Crystal & Symmetry & System & Functional & Mean binding energy of the H that fills it [eV] \\
\hline
AgPt$_{2}$Sm$_{2}$ & P4/mbm & element: H & r²SCAN & 0.12 \\
AlCu$_{3}$Li$_{2}$ & P4/mmm & element: H & r²SCAN & 0.53 \\
Ca2Pt2Tl & Immm & element: H & r²SCAN & 0.43 \\
PdRhEr$_{2}$ & P4/mmm & element: H & r²SCAN & 0.33 \\